DFT results

trigonal Ca2CdZn3Te6 (space group P3m1) by DFT (r2SCAN) -> volume 34.2 Å³/atom